DFT results

interstitial O defect in the near-interface region of a SiO2/4H-SiC(11-20) stack, 0.8 Å into the amorphous SiO2 from interface 1, bonded to 2 Si at charge +1, bonded to 2 Si at charge -2, Fermi level at the VBM of 4H-SiC, against O2 molecules / r2SCAN (remark: one site in one model; the defect moves or rebonds away from this site; not checked against measurements) / formation energy of the defect with charge q = 0: 0.54 eV
Al(acac) adsorbed on Al-terminated NiAl(100), acac: acetylacetonate / optB88-vdW//rev-vdW-DF2 (remark: the same calculation in rev-vdW-DF2 missed its lab check) / E_f (vs. Al(s), CH4(g), H2O(g), H2(g)): 1.51 eV
NiI adsorbed on Al-terminated Ni2Al3(10-11) / RPBE//rev-vdW-DF2 (remark: the same calculation in rev-vdW-DF2 missed its lab check) / reaction energy of formation from solid nickel, gaseous HI and gaseous H2: -2.35 eV
cyclo[CCHCHCHCH] adsorbed on Al/Cu-terminated η2-CuAl(001) (axes b < c < a) / optB88-vdW//rev-vdW-DF2 (remark: the same calculation in rev-vdW-DF2 missed its lab check) / energy of formation from CH4(g) and H2(g): 4.94 eV
adsorbed CH2CHCH2 on Si-terminated NiSi2(111) carrying 15.6 pre-adsorbed Ni per nm², 1.15 nm² cell / optB88-vdW//rev-vdW-DF2 (remark: the same calculation in rev-vdW-DF2 missed its lab check on clean surfaces) / energy of formation from CH4(g) and H2(g): 2.36 eV / adsorption energy difference from the bare surface (positive if weaker): 0.23 eV
an Al vacancy near the interface of Al2O3 on Al0.25Ga0.75N(0001), 3.4 Å into the Al0.25Ga0.75N from interface 1, the Ga face, (0001), of Al0.25Ga0.75N against Al2O3, at a site bonded to 4 N, Fermi level at the VBM of Al0.25Ga0.75N, against fcc Al / HSE06 (remark: one site in one model; a broken-symmetry spin state; a hybrid's energy for a metal is a doubtful reference; not checked against measurements) / formation energy of the defect with charge q = +1: 8.69 eV
O_i near the SiO2/Si-strained Si0.5Ge0.5(001) interface, 0.4 Å into the Si0.5Ge0.5 from interface 1, bonded to 1 Ge + 1 Si at charge 0, Fermi level at the VBM of Si0.5Ge0.5, against O2 molecules / r2SCAN (remark: one site in one model; includes a wider rearrangement of the stack; not checked against measurements) / formation energy of the defect with charge q = 0: -2.92 eV
adsorbed Rh(CH2CHCH2)(CO) on RhAl(110) (mixed Al/Rh termination, Al(CH3) precoverage 4.0 nm⁻²), 1.01 nm² cell / optB88-vdW//rev-vdW-DF2 (remark: the same calculation in rev-vdW-DF2 missed its lab check on clean surfaces) / E_f (vs. Rh(s), CH4(g), H2O(g), H2(g)): 3.27 eV / adsorption energy difference from the bare surface (positive if weaker): -0.05 eV
Cp adsorbed on Ir(211) precovered with 5.5 O per nm², 1.09 nm² cell / r2SCAN+rVV10//rev-vdW-DF2 (remark: the same calculation in rev-vdW-DF2 missed its lab check on clean surfaces) / energy of formation from CH4(g) and H2(g): 4.73 eV / adsorption energy difference from the bare surface (positive if weaker): 1.19 eV
hydrogen interstitial near the interface between monoclinic ZrO2(001) and amorphous SiO2, 6.8 Å into the amorphous SiO2 from interface 2, bonded to 1 O at charge +1, bonded to 1 Si at charge -1, Fermi level at the VBM of monoclinic ZrO2, against H2 molecules / HISS (remark: one site in one model; its depth differs with its charge; not checked against measurements) / formation energy of the defect with charge q = +1: -3.21 eV
CH3O* on dmpd-precovered Ru(10-15) (1.2 dmpd/nm²), 1.69 nm² cell, dmpd: 2,4-dimethylpentadienyl / optB88-vdW//rev-vdW-DF2 (remark: the same calculation in rev-vdW-DF2 missed its lab check on clean surfaces) / ΔE_f (vs. CH4(g), H2O(g), H2(g)): -0.02 eV
interstitial H near the interface of HfO2/SiO2 on Si(001), 1.3 Å into the amorphous HfO2 from interface 3, the second interface of SiO2 with HfO2, bonded to 1 O at charge +1, bonded to 2 Hf at charge -1, Fermi level at the VBM of Si, against H2 molecules / r2SCAN (remark: one site in one model; not checked against measurements) / formation energy of the defect with charge q = +1: 0.02 eV
cyclo[C(CCH3)CHCHCHCH] adsorbed on Co/Si-terminated CoSi2(110) / rev-vdW-DF2 (remark: this method missed its lab check; the surface itself rearranges) / energy of formation from CH4(g) and H2(g): 6.36 eV
Cl on O's site in amorphous In-Zn oxide (In:Zn = 1:3), at an O site originally bonded to Zn at 1.97 Å, Zn at 1.99 Å, Zn at 2.06 Å, In at 2.22 Å, Fermi level at the conduction band minimum, against ½Cl2 and ½O2 / DD-PBE0 (remark: a learned potential made the glass; not checked against measurements; one site in one model) / formation energy at charge +1: 1.40 eV
O interstitial in amorphous In-Ga-Zn-O (In:Ga:Zn = 3:1:1), at a site where it rests at charge 0 as a peroxide ion, with O bonded to Zn at 1.99 Å, In at 2.18 Å, and O bonded to In at 2.15 Å, In at 2.24 Å, In at 2.64 Å, Fermi level at the conduction band minimum, against ½O2 / HSE06 (remark: a learned potential made the glass; not checked against measurements, and a related check on crystals missed; a single hole may be bound too weakly; one site in one model) / formation energy at charge -1: 0.67 eV
adsorbed Ti(CH3NCH2)(N(CH3)2)3 on Ti5Si3(0001) (Si/Ti termination) / RPBE//rev-vdW-DF2 (remark: the same calculation in rev-vdW-DF2 missed its lab check; the program warned about an electronic state; some starts fell apart, so it may be short-lived) / E_f (vs. Ti(s), CH4(g), NH3(g), H2(g)): 7.50 eV
Al(CH3)3F adsorbate on Pt(111) / RPBE//rev-vdW-DF2 (remark: the same calculation in rev-vdW-DF2 missed its lab check; a bond is so stretched that an adsorbate may be little more than its pieces) / E_f (vs. Al(s), CH4(g), HF(g), H2(g)): 0.33 eV
oxygen vacancy (V_O) in the vicinity of the HfO2/GaAs(110) interface, 0.8 Å into the amorphous HfO2 from interface 1, the upper (110) face of GaAs against HfO2, at a site bonded to 1 Ga + 2 Hf, Fermi level at the VBM of GaAs, against O2 molecules / HISS (remark: one site in one model; not converged with the cell's size; not checked against measurements) / formation energy of the defect with charge q = -1: 6.81 eV / formation energy of the defect with charge q = -2: 8.05 eV
Ga vacancy near the GaN(0001)/HfO2 interface, 6.1 Å into the GaN from interface 1, the Ga face, (0001), of GaN against HfO2, at a site bonded to 4 N, Fermi level at the VBM of GaN, against α-Ga / HSE06 (remark: one site in one model; a hybrid's energy for a metal is a doubtful reference; not checked against measurements) / formation energy of the defect with charge q = 0: 7.84 eV / formation energy of the defect with charge q = -1: 9.19 eV / formation energy of the defect with charge q = -2: 10.92 eV
interstitial H near the interface of HfO2 on In-terminated InAs(001), 1.8 Å into the InAs from interface 1, the upper cation-terminated (001) face of InAs against HfO2, bonded to 1 O at charge +1, bonded to 1 In at charge -1, Fermi level at the VBM of InAs, against H2 molecules / HSE06 (remark: one site in one model; not checked against measurements) / formation energy of the defect with charge q = 0: 1.45 eV / formation energy of the defect with charge q = -1: 1.82 eV
CH3C(O)CHC(CH2)O adsorbate on Rh(100) / RPBE//rev-vdW-DF2 (remark: the same calculation in rev-vdW-DF2 missed its lab check) / ΔE_f (vs. CH4(g), H2O(g), H2(g)): 6.57 eV
oxygen interstitial near the heterointerface of an amorphous HfO2 film on amorphous InGaZn4O7, 2.4 Å into the amorphous HfO2 from interface 1, bonded to 3 Hf + 1 O at charge +2, bonded to 4 Hf at charge -2, Fermi level at the VBM of amorphous InGaZn4O7, against O2 molecules / HSE06 (remark: one site in one model; includes a wider rearrangement of the stack; the defect moves or rebonds away from this site; not converged with the cell's size; not checked against measurements) / formation energy of the defect with charge q = -1: 3.56 eV / formation energy of the defect with charge q = -2: 4.87 eV
As_Si near the Si4O5N2/Si(001) interface, 1.6 Å into the amorphous Si4O5N2 from interface 2, at a site bonded to 1 N + 3 O, Fermi level at the VBM of Si, against grey As and Si / r2SCAN (remark: one site in one model; includes a wider rearrangement of the stack; not converged with the cell's size; not checked against measurements) / formation energy of the defect with charge q = +1: 4.40 eV
adsorbed SiHI2 on the mixed Ni/Si-terminated (111) surface of NiSi with an ethylcyclopentadienyl (EtCp) precoverage of 1.9 per nm², 1.54 nm² cell / rev-vdW-DF2 (remark: this method missed its lab check on clean surfaces) / ΔE_f (vs. HI(g), SiH4(g), H2(g)): -2.84 eV
oxygen interstitial near the heterointerface of an amorphous Al2O3 film on amorphous InGaZn4O7, 1.4 Å into the amorphous Al2O3 from interface 2, bonded to 2 Al + 1 In at charge +1, bonded to 2 Al + 1 In at charge -2, Fermi level at the VBM of amorphous InGaZn4O7, against O2 molecules / HISS (remark: one site in one model; the defect moves or rebonds away from this site; not checked against measurements) / formation energy of the defect with charge q = -2: 5.12 eV
nitrogen vacancy (V_N) in the vicinity of the SiO2/GaN(1-100) interface, 3.3 Å into the GaN from interface 1, at a site bonded to 4 Ga, Fermi level at the VBM of GaN, against N2 molecules / HISS (remark: one site in one model; not checked against measurements) / formation energy of the defect with charge q = +3: -1.42 eV / formation energy of the defect with charge q = +2: -0.44 eV / formation energy of the defect with charge q = +1: 0.49 eV / formation energy of the defect with charge q = 0: 4.00 eV / formation energy of the defect with charge q = -1: 7.46 eV
SiH3SiHSiH3 adsorbed on Si-terminated MnP-type RhSi(011) (axes b < a < c) precovered with 4.4 CH2CHCH2 per nm², 1.58 nm² cell / optB88-vdW//rev-vdW-DF2 (remark: the same calculation in rev-vdW-DF2 missed its lab check on clean surfaces; the layer rearranges into a higher form than its reference, and a lower one may exist; a pose with a barely broken bond is lower; an adsorbed state may be short-lived) / energy of formation from SiH4(g) and H2(g): 0.21 eV
N on Si's site near the interface of pseudomorphic Si0.75Ge0.25 on Si(001), 0.3 Å into the Si from interface 1, at a site bonded to 4 Si, Fermi level at the VBM of Si0.75Ge0.25, against N2 molecules and Si / HISS (remark: one site in one model; not checked against measurements) / formation energy of the defect with charge q = +1: 1.64 eV / formation energy of the defect with charge q = 0: 1.79 eV / formation energy of the defect with charge q = -1: 2.70 eV
cyclo[CCHCHCHCH] adsorbed on Al/Ir-terminated IrAl(110) precovered with 4.9 AlCl per nm², 1.02 nm² cell / RPBE//rev-vdW-DF2 (remark: the same calculation in rev-vdW-DF2 missed its lab check on clean surfaces; the layer rearranges into a higher form than its reference, and a lower one may exist) / energy of formation from CH4(g) and H2(g): 7.95 eV / adsorption energy difference from the bare surface (positive if weaker): 0.74 eV
interstitial H near the interface of amorphous Al2O3 on SnO(001), 0.4 Å into the amorphous Al2O3 from interface 1, bonded to 1 O at charge +1, bonded to 1 Sn at charge -1, Fermi level at the VBM of SnO, against H2 molecules / r2SCAN+rVV10 (remark: one site in one model; not checked against measurements) / formation energy of the defect with charge q = +1: -0.03 eV
one excess H₂O, molecular or hydrolysed into two hydroxyls, in a-GaZnO (Ga:Zn = 1:2), at a site beside a void where it rests at charge 0 as two hydroxyls, with O bonded to Ga at 1.92 Å, Zn at 2.00 Å, Zn at 2.19 Å, and O bonded to Ga at 1.86 Å, Zn at 1.95 Å, Fermi level at the conduction band minimum, against water vapour / DD-PBE0 (remark: a learned potential made the glass; not checked against measurements, and a related check on crystals missed; without dispersion; one site in one model) / formation energy at charge 0: -1.11 eV
Ta(CH3)(NH)Cl adsorbed on N-terminated ε-TaN(10-11) / rev-vdW-DF2 (remark: this method missed its lab check; some starts fell apart, so it may be short-lived) / formation energy (reference states: Ta(s), CH4(g), HCl(g), NH3(g), H2(g)): -3.85 eV